Calculated properties

When bulk Au3Cu (ordered L1_2, Pm-3m) is measured, the band gap is 0 eV (metallic, no gap). When Au3Cu(100) [I4/mmm] (5.9 Å slab) is calculated with HSE12s, the calculated band gap is 0.00 eV. We ran HISS on a (110)-oriented film of Co2Ir3W (about 8 Å thick, orientation given in the ordered crystal's axes, with copper in place of the outermost cobalt) (remark: doubtful: the run may have ended in a false, metastable or unconverged electronic or spin state) and found that its WF is 4.79 eV. When CuF6Pd [R-3] is calculated with r²SCAN, the cell length a is 4.952 Å and the length of lattice vector c is 13.55 Å. When a sheet of Ni5SiSe2 [I4/mmm] (1 layer) is calculated with r2SCAN+D3(BJ), the avg. NN distance r_NN is 2.347 Å, the distance between the outermost atomic planes is 6.357 Å and the cell length a is 3.526 Å. We ran PBEsol on Fe(Rh) in L12 Rh3Ta (1 out of 24) and found that its cell length a is 3.841 Å, its average bond length at the dopant site (12 nearest neighbors) is 2.695 Å and its volume change per atom is -0.415 %. We ran PBEsol on Au(Cu) in AgCo2Cu [I4/mmm] (1 out of 9) and found that its density of states within about 0.4 eV of the Fermi energy is 1.144 states/eV per atom, its spin polarisation in the vicinity of the Fermi level is -73.66 %, its total magnetic moment per cell is 30.7 μ_B and its highest spin magnetic moment among all atomic sites is 1.740 μ_B. When Sb(Ru) in Al2Ru [I4/mmm] (1 out of 9) is calculated with PET-OMat-S+D3(BJ) (machine-learned potential), the substitution energy E_sub is 5.46 eV. When the (010) surface of Sn2Ge3Te5 [Cm] (6.4 Å film) is calculated with r²SCAN, the CBM depth below vacuum is 4.23 eV. When the (100) surface of AuSn3Sb [P21/c] (9.6 Å film) is calculated with r²SCAN (remark: doubtful: it includes the strain energy of another functional's geometry), the surface energy is 0.35 J/m^2. When the (100) surface of Ba2AgO4 [I4/mmm] (10.3 Å film) is calculated with MS-PBEl (remark: doubtful: it includes the strain energy of another functional's geometry), the surface energy is 0.70 J/m^2. When C2GaGeV4(11-20) [P-6m2] (5.9 Å slab) is calculated with HSE06, the calculated band gap is 0.00 eV. We ran BEEF-vdW on the (110) surface of MgRhCuSn [F-43m] (4.4 Å film) (remark: doubtful: it includes the strain energy of another functional's geometry) and found that its surface energy is 0.90 J/m^2. We ran N12-SX on HgIn4P4S(11-20) [R3m] (8.3 Å slab) and found that its CBM depth below vacuum is 3.58 eV. When tetragonal silver cadmium iodide(101) [I-42m] (17.0 Å slab) is calculated with PET-MAD-S 1.6 (machine-learned potential), the surface energy is 0.11 J/m^2. When AgCaLaTe3(010) [P21/m] (8.7 Å slab) is calculated with MACE-MPA-0+D3(BJ) (machine-learned potential), the surface energy is 0.90 J/m^2. When CuGe2LaNi(100) [I-4m2] (6.3 Å slab) is calculated with r²SCAN (remark: doubtful), the density of states within about 0.2 eV of the Fermi energy is 0.657 states/eV per atom. When CuSnZr(010) [Pnma] (8.6 Å slab) is calculated with PBEsol, the surface energy is 1.62 J/m^2. When Se(S) (site 1 of 3) in GaLa3MnS7 [P63] (1 out of 14) is calculated with HSE06 (remark: not the ground state), the substitution energy E_sub is 0.39 eV. When the (001) surface of Pd3AuCu [C2/c] (8.9 Å film) is calculated with r²SCAN, the density of states within about 0.2 eV of the Fermi energy is 1.098 states/eV per atom. When the (001) surface of Pt2Ni5 [C2/m] (11.3 Å film) is calculated with PBEsol, the avg. NN distance r_NN is 2.442 Å, the film thickness t from the outermost nuclear positions is 10.24 Å and the smallest interatomic separation is 2.398 Å. We ran HISS on BiCuMnSe3(010) [P21/m] (7.8 Å slab) (remark: not the ground state; doubtful: it includes the strain energy of another functional's geometry) and found that its surface energy is 0.14 J/m^2. We ran HSE06 on a neutral Cu interstitial in LaCrF6 [Fm-3m] (32-atom cell) and found that its maximum host-atom displacement is 0.064 Å. We ran mBEEF on Ta2CrFeRu2 [C2/m] (remark: doubtful: it includes the strain energy of another functional's geometry) and found that its formation energy referenced to the R-3m phases of Ta2CrFe3 and Ta2CrRu3 is -35.02 meV/atom. We ran HSE06 on Ga(Al) (10-fold site) in Al8ScV4 [I4/mmm] (1 out of 16) and found that its substitution energy E_sub is -0.05 eV.